Calculated properties

* Sn2In6Mg (P-3m1, #164), (0001) face, 9.9 Å film: HSE06 workfunction 3.7 eV
* GaAu2BaSi (P4/nmm, #129), (100) face, 9.1 Å film: MS-PBEl workfunction 3.5 eV
* CrTi2Te4, (110) film, about 7 Å thick (on the ordered crystal's own axes), with Se for the outermost Te: PBEsol workfunction 4.6 eV
* CoPrGe3 (I4mm, #107), (100) face, 6.4 Å film: PBEsol workfunction 4.1 eV
* Ti4C2PSe (P-6m2), (11-20) surface, 8.0 Å film: LDA workfunction 4.4 eV
* CeSbTe, (001) film, about 9 Å thick, with Se for the outermost Te: PBEsol+SOC workfunction 4.2 eV
* Cu2LaSrAs2 (P-3m1, #164), (11-20) face, 4.2 Å film: HSE06 workfunction 2.8 eV
* NbZr3N4 (R-3m, #166), (11-20) face, 6.4 Å film: HSE06 workfunction 2.8 eV
* IrFeLaSi2 (I-4m2, #119), (100) face, 6.1 Å film: HSE06 workfunction 3.8 eV
* Al2Ag4La (I4/mmm, #139), (100) face, 3.5 Å film: MS-B86bl workfunction 4.1 eV
* AlWTaTi (P4mm, #99), (110) face, 6.9 Å film: r2SCAN+SOC workfunction 4.8 eV
* Y2GeAs (Cmcm), (001) surface, 4.0 Å film: PBEsol workfunction 3.1 eV